Ni2CoFe6Y3 in R-3m | DFT (r2SCAN) | cell volume per atom 15.4 A^3/atom
RbGeNbS5 in P-1 | r2SCAN+rVV10 | n(Rb 4p) per atom summed over filled states 6.0 | mean energy of the filled rubidium 4p states measured from the valence band edge -9.86 eV | n(Ge 4s) per atom summed over filled states 1.2 | mean energy of the filled germanium 4s states measured from the valence band edge -9.53 eV | n(Ge 4p) per atom summed over filled states 2.2 | n(Nb 4d) per atom summed over filled states 3.7